Within r2SCAN meta-GGA, Ru2Co2NiSi10 (space group R3m) (+1% biaxial strain parallel to (0001)) is found to have a volume per atom of 13.7 Å³ per atom. Within GGA-PBEsol, K2Al3Ga3 (space group R3m) is found to have a heat of formation of 0.31 eV atom⁻¹. Within PET-MAD-S 1.6 (machine-learned potential), TiMoP (space group Pmn2_1) (+1.2% biaxial strain parallel to (001)) is found to have a strain-induced change in total energy of 4.526 meV/atom and an average in-plane stress (tensile positive) of 4.194 GPa. A 2D form of VSe2 (+1% in-plane biaxial strain) was studied in GGA-PBE (remark: not the ground state), where its DOS near EF (about ±0.2 eV) equals 0.483 states/eV per atom, its spin polarization P close to the Fermi level equals -8.10 %, its largest local magnetic moment (spin contribution) equals 0.759 μB, its strain-induced change in total energy equals 1.355 meV/atom and its average in-plane stress (tensile positive) equals 0.718 N/m.